Simulation summary

Ga2Al3PSb4 (Cm), neutral Sb vacancy defect (Vac_Sb) (next to 1 Al and 3 Ga), 30-atom simulation cell | DFT (r2SCAN) | mean outward shift of the defect site's first shell of neighbours: -0.493 Å | largest shift of a host atom: 0.855 Å
W2SSe3 (P3m1), neutral Se vacancy defect (Vac_Se) (site 3 of 3), 24-atom simulation cell | PBE+D3(BJ) | mean outward shift of the defect site's first shell of neighbours: -0.079 Å | largest shift of a host atom: 0.099 Å
Cd3Zn3Se2Te4 (P3m1), neutral Se vacancy defect (Vac_Se) (next to 3 Cd and 1 Zn), 36-atom simulation cell | DFT (PBEsol) | mean outward shift of the defect site's first shell of neighbours: -0.323 Å | largest shift of a host atom: 0.789 Å
body-centered tetragonal zinc oxide, neutral O vacancy defect (Vac_O), biaxially strained by +3% in the (001) plane, cell of 32 atoms | DFT (PBEsol) | mean outward shift of the defect site's first shell of neighbours: -0.148 Å | largest shift of a host atom: 0.233 Å
Mg3ZnO4 (Pm-3m), neutral Mg vacancy defect (Vac_Mg), 32-atom simulation cell | DFT (r2SCAN) | mean outward shift of the defect site's first shell of neighbours: 0.116 Å | largest shift of a host atom: 0.130 Å
WMoSSe3 (P3m1), neutral Se vacancy defect (Vac_Se) (site 3 of 3), 24-atom simulation cell | PBE+D3(BJ) | mean outward shift of the defect site's first shell of neighbours: -0.065 Å | largest shift of a host atom: 0.079 Å
GeSi7 (R3m), neutral Si vacancy (site 3 of 7), 32-atom cell | DFT (PBEsol) | mean outward shift of the defect site's first shell of neighbours: -0.167 Å | largest shift of a host atom: 0.310 Å
WMoCuAl5 (P4/mmm), neutral Al vacancy defect (Vac_Al) (next to 6 Al, 2 Cu, 2 Mo and 2 W), 32-atom simulation cell | DFT (PBE) | mean outward shift of the defect site's first shell of neighbours: -0.061 Å | largest shift of a host atom: 0.167 Å